Simulation summary

Q: What does r²SCAN+rVV10 give for SnIn₂CdP₄ (space group I4̄)?
A: The E_b (hydrogenic donor) is 6.0 meV, the effective donor Bohr radius a_D is 92.8 angstrom and the ε_static (point-charge screening) is 13.0.

Q: What does the RPA on parting layers (on PBEsol's orbitals, with r²SCAN+rVV10's spacing and relaxation) give for HgV2O6 (space group P-1)?
A: The RPA interlayer binding energy is 30.3 meV/Å².

Q: What does r2SCAN give for Sc₄As₃Se (space group P3̄m1)?
A: The magnetization M is 0.0 μB per atom.

Task: estimate the r2SCAN result for Ti₅Si₄ (space group Pnma).
Answer: magnetization M 0.0 μB per atom